Simulation summary

PBEsol (partly with r2SCAN force constants) + T-matrix and Boltzmann transport predicts that Cr$_{Ga}$ in zinc-blende GaP (F$\bar{4}$3m, cubic) (defect charge -1, spin moment 4 μ$_B$, concentration 1·10²⁰ cm⁻³, neglecting scattering by free electrons and holes) (remark: the same calculation in r2SCAN missed its lab check on dopants that give free carriers; the defect's scattering is probably a little low; leaves out scattering by the defect's spin or reorientation; rough, as its electronic state depends on the k-points; sensitive to a small gap between the defect's levels) has a LTC at 300 K with the defect modelled solely by changes in interatomic force constants of 21.1 W/(m·K).
PBEsol (partly with r2SCAN force constants) + T-matrix and Boltzmann transport predicts that As$_{i}$ in baddeleyite-type HfO$_2$ (q = +3, defect density 1×10²⁰ cm⁻³, without phonon-carrier scattering, orientational average) (remark: the same calculation in r2SCAN missed its lab check on dopants that give free carriers; the defect's scattering is probably a little low; the host's anharmonic force constants fit less well than usual) has a LTC at 300 K with the defect modelled as massless and altering only the interatomic force constants of 9.56 W/(m·K).
HSE06 (partly with r2SCAN force constants) + T-matrix and Boltzmann transport predicts that Ba on Ga's site in beta-Ga2O3 (C2/m) (tetrahedral Ga site, charge -1, no free-carrier scattering, 1e20 defects/cm³, averaged over directions) (remark: the same calculation in r2SCAN missed its lab check on dopants that give free carriers; the defect's scattering is probably a little low) has a lattice thermal conductivity (T = 300 K, boundary mean free path Λ$_b$ = 20 nm) of 4.28 W/(m·K), a lattice thermal conductivity (T = 300 K, boundary mean free path Λ$_b$ = 100 nm) of 5.84 W/(m·K) and a lattice thermal conductivity (T = 300 K, boundary mean free path Λ$_b$ = 1000 nm) of 7.90 W/(m·K).
r2SCAN + T-matrix and Boltzmann transport gives I on C's site in 3C-SiC (F-43m) (charge +1, no free-carrier scattering, 1e20 defects/cm³) (remark: this method missed its lab check on dopants that give free carriers; may not be converged in the phonon mesh) a κ$_{lat}$ at 300 K with the defects modeled as pure mass disorder of 190 W/(m·K).